bare ruthenium(0001), reaction Ru(tmm)(CO)3 → Ru(tmm)(CO)3* (between the inhibitors; Ru(tmm)(CO)3 = tricarbonyl(trimethylenemethane)ruthenium) at a full inhibitor layer of (dimethylamino)dimethyl(octyl)silane (bound by SiMe2(nOct)(NMe2) → SiC12H28N* + ½ H2; 1.9 per nm²), less one molecule per cell,, 1.57 nm² cell
functional: optB88-vdW//r2SCAN+rVV10
remark: not checked against measurements; the reference layer relaxed to a lower form
E(adsorbed products) − E(separated reactants): -2.57 eV

pristine TiN(100), diethylzinc adsorbed on a full inhibitor layer of aniline (bound by aniline → C6H6N* + ½ H2; 4.5 per nm²), 1.78 nm² cell, gas at 10 Pa
functional: transition-state theory on optB88-vdW//r2SCAN+rVV10
remark: not checked against measurements; with estimated vibrations
lg θ_eq for molecular adsorption at 250 °C, with no reactions considered: -8.3

amorphous HfO2 surface bearing 6.7 OH groups per nm², tetrakis(dimethylamido)hafnium adsorbed on a full inhibitor layer of butyl(dimethylamino)dimethylsilane (bound by SiMe2(nBu)(NMe2) + H* → SiC6H15* + C2H7N; 2.5 per nm²), 1.19 nm² cell
functional: transition-state theory on r2SCAN+rVV10
remark: not checked against measurements; one patch of a glass that a learned potential made; with estimated vibrations
log10 of the molecular desorption rate constant in s⁻¹ at 150 °C: 11.7

bare tungsten(110), (cyclopentadienyl)tris(dimethylamido)hafnium adsorbed on a full inhibitor layer of (dimethylamino)dimethyl(octyl)silane (bound by SiMe2(nOct)(NMe2) → SiC11H26N* + CH3*; 1.3 per nm²), less one molecule per cell,, 1.48 nm² cell
functional: transition-state theory on r2SCAN+rVV10
remark: not checked against measurements; the inhibitors move aside, over an unknown barrier; with estimated vibrations
Arrhenius activation energy of molecular desorption at 250 °C: 2.22 eV
log10 of the desorption prefactor of the molecularly adsorbed species in s⁻¹ at 250 °C: 24.0
log10 of the molecular desorption rate constant in s⁻¹ at 150 °C: -2.4
log10 of the molecular desorption rate constant in s⁻¹ at 250 °C: 2.7
log10 of the molecular desorption rate constant in s⁻¹ at 350 °C: 6.1

amorphous SiO2 surface bearing 4.1 OH groups per nm², reaction O-[C3H9Si]* + Ni(dmap)2 → O-Ni(dmap)* + [C3H9Si]dmap (Ni(dmap)2 = bis(1-dimethylamino-2-propoxo)nickel) at a full inhibitor layer of (dimethylamino)trimethylsilane (bound by SiMe3(NMe2) + H* → SiC3H9* + C2H7N; 2.8 per nm²), 1.45 nm² cell, gas at 10 Pa
functional: transition-state theory on r2SCAN+rVV10
remark: not checked against measurements; a higher saddle may lie on the way; crowded by its periodic images; one patch of a glass that a learned potential made; the slab has a lower form; with estimated vibrations
log10 of the net rate per site in s⁻¹ at 150 °C, ignoring competing reactions: -30.5
log10 of the net rate per site in s⁻¹ at 250 °C, ignoring competing reactions: -25.7
log10 of the net rate per site in s⁻¹ at 350 °C, ignoring competing reactions: -22.4

bare copper(100), reaction [C4H9S]* + HfCl4 → Cl* + [C4H9S]HfCl3 at a full inhibitor layer of butanethiol (bound by BuSH → C4H9S* + ½ H2; 5.9 per nm²), less one molecule per cell,, 1.01 nm² cell
functional: r2SCAN+rVV10
remark: not checked against measurements; the reference layer relaxed to a lower form; the top may be a constrained point on the way into the layer
saddle-point energy relative to the isolated reactants: 0.26 eV